DFT results

Calculations on monoclinic Cu$_4$TlTe$_4$ in C2/m with r2SCAN+rVV10 yield a lowest of the three principal plasma energies of 1.15 eV, a solar-weighted absorptance of a planar surface of 54 %, a negative of the ratio of the real to the imaginary part of the permittivity at 633 nm of 0.00, an optical reflectance for 633 nm light of 30 %, a luminous transmittance in daylight (10 nm film) of 71 % and a reflectance contrast between polarisations at 633 nm of 29 points.
With HSE06 hybrid DFT, we obtain for rhombohedral K$_2$Mg(CO$_3$)$_2$ (potassium magnesium carbonate) in R$\bar{3}$m a low-frequency dielectric constant of 7.